Calculated properties

wurtzite gallium(III) nitride (space group P63mc), sodium dopant on a gallium site (NaGa), charge 0, spin 1, about Cs symmetry, nucleus: Ga with 4 N at 1.93 to 1.96 Å, 1.96 Å from the atom with the most spin, mean of 2 alike; r2SCAN on HSE06 geometries (remark: the isotropic part lacks core polarization; in a test radical the isotropic part was over 25% off the all-electron value); isotropic ⁶⁹Ga hyperfine coupling a -46.7 MHz; axial ⁶⁹Ga hyperfine coupling b (A∥ = a + 2b) 1.10 MHz
β-Ga2O3 (space group C2/m), vacancy of Ga, charge -1, spin 1, on the Ga site with 4 O at a mean 1.84 Å, about C2h symmetry, nucleus: Ga with 6 O at 1.93 to 2.10 Å, 3.47 Å from the atom with the most spin, mean of 2 alike; HSE06 (remark: the isotropic part lacks core polarization); isotropic ⁶⁹Ga hyperfine coupling a -1.06 MHz; axial ⁶⁹Ga hyperfine coupling b (A∥ = a + 2b) 0.21 MHz
InGaZnO4 (indium gallium zinc oxide) (space group P2/m), magnesium–oxygen defect pair (Mg_Zn–O_i), Ga and Zn ordered in rows, charge +1, spin 1/2, about Cs symmetry, nucleus: Ga with 5 O at 1.86 to 2.21 Å, 3.57 Å from the atom with the most spin, mean of 2 alike; PBEsol on HSE06 geometries (remark: the isotropic part lacks core polarization); isotropic ⁶⁹Ga hyperfine coupling a -7.73 MHz; axial ⁶⁹Ga hyperfine coupling b (A∥ = a + 2b) 0.32 MHz